Simulation summary

Ir segregated at the Σ3 (111)[1$\bar{1}$0] symmetric tilt grain boundary in fcc Cu, Cu substitutional site, 2.1 Å off the boundary plane, 1 solute/0.66 nm² | r²SCAN (remark: this method missed its lab check) | E$_{seg}$ vs. substitutional solute in bulk Cu (E$_{seg}$ < 0: segregation favored): 0.04 eV
In-segregated Cu(111)/wz-AlN(000$\bar{1}$) coincidence interface, N-terminated, solute occupying the most compressed Cu site, one per 0.72 nm², surface cells matched 13:9, rotated by 13.9°, AlN strained -2.2% and -2.2% | r²SCAN (remark: not checked against measurements; an idealized interface, with no sites tried inside the AlN; the cell's two interfaces act on each other across the thin layer) | E$_{seg}$ vs. substitutional solute in bulk Cu (E$_{seg}$ < 0: segregation favored): -0.84 eV